Simulation summary

Sc12ZnIn3 (space group P4/mmm), Mg substituting for In (site 2 of 2), 1 in 6; r2SCAN+rVV10; ΔE_sub: 1.55 eV
PdNiIn3 (10-10) (space group P-3m1), 15.4 Å film; PET-OMat-S (machine-learned potential); specific surface energy: 0.99 J/m²
Cs4Au2AsBi (space group Amm2); HSE06 hybrid DFT; computed largest Eg near the Fermi energy: 1.442 eV; computed energy of the lowest unoccupied state relative to the highest occupied state: 1.442 eV
LaCo2Zn5 (010) (space group Immm), 3.6 Å film; r2SCAN meta-GGA (remark: doubtful); density of electronic states g(E) within roughly 0.2 eV on either side of the Fermi level: 0.658 states/eV per atom
Ti2Pt9Ge (space group P4/mmm), v(Pt)[0] center (site 1 of 4), 24-atom cell, from the pure elements; SCAN (remark: doubtful: it includes the strain energy of another functional's geometry); formation enthalpy: 0.77 eV
Ga3AlPSb3 (11-20) (space group P3m1), 4.2 Å film; HSE06 hybrid DFT; computed smallest direct gap: 2.129 eV
Ag5Zn2Ga4 (space group P-1), neutral Ag vacancy (site 3 of 3), 33-atom cell; r2SCAN meta-GGA; density of electronic states g(E) within roughly 0.4 eV on either side of the Fermi level: 0.267 states/eV per atom
Co2Pd2Ni5 (100) (space group C2/m), 10.2 Å film; MACE-MPA-0 (machine-learned potential); specific surface energy: 2.68 J/m²
CrAl12 (001) (space group Im-3), 7.5 Å film; rMS-RPBEl; density of electronic states g(E) within roughly 0.2 eV on either side of the Fermi level: 0.375 states/eV per atom; largest single-site spin moment (m_max): 2.288 μB
Fr2Ni3Te4 (space group Fmmm); PET-MAD-S 1.6 (machine-learned potential); frequency of the lowest Γ-point optical mode (negative values denote imaginary frequencies): 35.23 1/cm
Al2PSb (space group R3m), Te(Sb) center (site 2 of 2), 1 in 8; SCAN; computed largest Eg near the Fermi energy: 0.689 eV; computed energy of the lowest unoccupied state relative to the highest occupied state: 0.000 eV
Ca2Ir2GaAl (001) (space group C2/c), 8.3 Å film; MACE-MPA-0 (machine-learned potential); specific surface energy: 0.97 J/m²
AlB2-type TiB2 (10-11) (space group P6/mmm), 8.1 Å film; r2SCAN meta-GGA; mean nearest-neighbour (NN) spacing: 1.917 Å; slab thickness between the outermost nuclei: 6.602 Å; shortest interatomic distance: 1.707 Å
Ga2Al3Sb5 (space group I-4m2); r2SCAN meta-GGA; computed smallest direct gap: 1.166 eV
TiCoPdGa (space group I-4m2), Pb(Ga) center, 1 in 8; DFT (PBEsol); density of electronic states g(E) within roughly 0.4 eV on either side of the Fermi level: 0.668 states/eV per atom
Hf2Co12Si7 (space group P-6), v(Hf)[0] center (18-fold site), 42-atom cell, from the pure elements; optPBE-vdW (remark: doubtful: it includes the strain energy of another functional's geometry); formation enthalpy: 3.96 eV
Sc4AsTe4 (010) (space group C2/m), 4.0 Å film; r2SCAN+SOC (remark: doubtful: it includes the strain energy of another functional's geometry); specific surface energy: 0.64 J/m²
MgLaPdAg (11-20) (space group R3m), 9.3 Å film; DFT (PBEsol); work function φ: 3.56 eV
matlockite-type BiOBr; OFR2; computed smallest direct gap: 2.584 eV; vs measured: smallest direct gap 3.0 eV (293 K, optical absorption)
Y2VAsO8 (space group I-4m2); DD-r2SCANH; computed largest Eg near the Fermi energy: 6.091 eV; computed energy of the lowest unoccupied state relative to the highest occupied state: 6.091 eV
Hf3TiN4 (space group P4/mmm), Ti(Hf)[0] center (site 2 of 2), 32-atom cell; DFT (PBEsol); density of electronic states g(E) within roughly 0.4 eV on either side of the Fermi level: 0.379 states/eV per atom
La3GeSe2 (space group C2/m), Si(Ge) center, 1 in 5; DFT (PBEsol); ΔE_sub: 0.41 eV
Co3Ni2Cu5 (space group P3m1); DFT (PBEsol); heat of formation: 0.04 eV per atom
CaAg2Zn2 (100) (space group I4/mmm), 6.3 Å film; DFT (PBEsol); work function φ: 3.81 eV